DFT results

Compound	Space group	System	Method	Remark	Result
wurtzite GaN	P63mc	Zn–vacancy defect pair (Zn_Ga–V_N), spin state with total moment 0 μB for defect charge +2 and 1 μB for defect charge +1	DFT (r2SCAN)	one charge is never the lowest (negative U); such values missed their lab check	relaxation energy (charge +2, from the geometry of charge +1) 0.78 eV; Huang Rhys factor (charge +2, from the geometry of charge +1) 35; effective phonon energy (charge +2, along the +2/+1 configuration coordinate) 19 meV; relaxation energy (charge +1, from the geometry of charge +2) 0.91 eV; Huang Rhys factor (charge +1, from the geometry of charge +2) 38; effective phonon energy (charge +1, along the +2/+1 configuration coordinate) 21 meV
baddeleyite (ZrO2)	-	Zr-site Sn, spin state with total moment 0 μB for defect charge 0 and 1 μB for defect charge -1	HISS	one charge is never the lowest (negative U); such values missed their lab check	relaxation energy (charge 0, from the geometry of charge -1) 1.52 eV; Huang Rhys factor (charge 0, from the geometry of charge -1) 27; effective phonon energy (charge 0, along the 0/-1 configuration coordinate) 53 meV; effective phonon energy (charge -1, along the 0/-1 configuration coordinate) 41 meV
ordered Hf0.5Zr0.5O2	Pc	Si–vacancy defect pair (Si_Hf–V_O), O site, CN = 2 Hf + 1 Zr, ⟨d⟩ = 2.11 Å, M = 0 μB (q = 0) and 1 μB (q = -1), metastable geometry for q = 0	DFT (r2SCAN)	from an extrapolated curve; such values missed their lab check	relaxation energy (charge -1, from the geometry of charge 0) 0.97 eV
4H-SiC	-	As–vacancy defect pair (As_Si–V_Si), hexagonal and quasi-cubic Si sites, net spin 3 μB at charge 0 and 2 μB at charge -1, metastable configuration at charge -1	HISS	the same atoms are lower as another defect; the spin is unsure; such values missed their lab check	relaxation energy (charge 0, from the geometry of charge -1) 0.42 eV; Huang Rhys factor (charge 0, from the geometry of charge -1) 6.3; effective phonon energy (charge 0, along the 0/-1 configuration coordinate) 59 meV; relaxation energy (charge -1, from the geometry of charge 0) 0.37 eV; Huang Rhys factor (charge -1, from the geometry of charge 0) 5.4; effective phonon energy (charge -1, along the 0/-1 configuration coordinate) 59 meV